First-principles data

formula & symmetry & case & functional & remark & WF [eV] \\
\hline
AlCrTi4C2(11-20) slab & P-6m2, hexagonal & 6.0 Å film & PBEsol & doubtful & 3.4 \\
Ni3CaSr(11-20) slab & P3m1, trigonal & 8.0 Å film & TASK & - & 2.5 \\
PdNiAuIn2 & P3m1 & (11-20) surface, 6.6 Å film & HSE06 & - & 4.4 \\
LaAsS(010) slab & Pnma, orthorhombic & 9.8 Å film & HSE06 & - & 4.3 \\
Pd3NbMg2(110) slab & P4/mmm, tetragonal & 6.2 Å film & PBEsol & - & 4.1 \\
Rh4Ru(10-11) slab & R-3m, rhombohedral & 9.2 Å film & r2SCAN+SOC & - & 4.8 \\
NbW2TiO8(010) slab & Imm2, orthorhombic & 6.9 Å film & TM & - & 5.2 \\
In3PtSc4(110) slab & P4/mmm, tetragonal & 9.1 Å film & PBEsol & - & 3.8 \\
TaPd3 & Pmmn & (001) surface, 9.7 Å film & MS-PBEl & - & 4.7 \\
GaY6As2 & - & film with its surfaces parallel to the (10-10) planes, about 14 Å thick (on the ordered crystal's own axes), with Sc for the outermost Y & PBEsol & - & 3.0 \\
ordered SnSe1.5Te0.5 & Pm, monoclinic & 2D form, 2 layers & rVV10 & doubtful & 5.7 \\
Bi2In3Ca(001) slab & C2/c, monoclinic & 13.4 Å film & HSE06 & - & 4.0 \\
In2Zr4N(101) slab & I41/amd, tetragonal & 8.7 Å film & HSE06 & - & 3.3 \\
Pd5Hf3(110) slab & P4/mmm, tetragonal & 12.0 Å film & PBEsol & - & 4.3 \\
Sr2Ag6Sn & P-3m1 & (10-10) surface, 10.3 Å film & PBEsol & - & 2.9 \\
AlCu2IrSc4(10-10) slab & R-3m, rhombohedral & 6.6 Å film & r2SCAN & - & 3.5 \\
In4Rh(001) slab & P4/mmm, tetragonal & 12.0 Å film & PBEsol & - & 3.8 \\
WOF3 & - & 2D form & PBEsol & - & 5.6 \\
WV2Si2 & - & film with its surfaces parallel to the (100) planes, about 10 Å thick (on the ordered crystal's own axes), with Mo for the outermost V & PBEsol & - & 4.7 \\
RuTa & - & film with its surfaces parallel to the (010) planes, about 10 Å thick & mBEEF & - & 4.1 \\
IrTiHf2O8 & - & film with its surfaces parallel to the (010) planes, about 10 Å thick ({110} on the underlying tetragonal axes) & HSE06 & - & 5.9 \\
NbMnIrAl & F-43m & (110) surface, 6.4 Å film & r2SCAN & doubtful & 4.5 \\
NiHf3Ge2(100) slab & Pnma, orthorhombic & 5.3 Å film & vdW-DF3-opt2 & - & 4.4 \\
ordered As2S1.5Te1.5 & - & Bi on the Te site (6-fold site) in a sheet, 1 in 6 & PBEsol & doubtful & 5.3 \\